Computed values

Co2SiGe (P21); DFT (PBE); mean separation ⟨d⟩ between silicon and its 13 closest neighbors: 2.598 Å; mean separation ⟨d⟩ between germanium and its 13 closest neighbors: 2.614 Å